| Formula | System | Theory | Remark | IR intensity increase ΔI per cell, as one line of the same peak height [km/mol] |
|---|---|---|---|---|
| p(2×2) asymmetric-dimer phase of bare Si(100) | gain peak (mostly the antisymmetric C-H stretch of CH3 bonded to N; the lower in wavenumber of 2 such) in the infrared difference spectrum (after less before, reacting groups only, field normal to the surface, 20 cm-1 line width) of the step SiMe3(NMe2) → SiMe3* + NMe2*, cell covering 1.2 square nanometres | r2SCAN+rVV10 | not checked against measurements; this method's intensities are noisy on Si and Ge, and weak ones by twofold or more; the product may have lower forms | 24 |
| amorphous SiO2 with 4.1 OH per nm² | gain peak (mostly the umbrella of CH3 bonded to Si) in the infrared difference spectrum (after less before, reacting groups only, field normal to the surface, 20 cm-1 line width) of the step O-H* + SiMe3(OEt) → O-SiMe3* + EtOH, 1.5 nm² cell | r2SCAN+rVV10 | not checked against measurements; one small patch, and a learned potential made the glass; the product may have lower forms | 25 |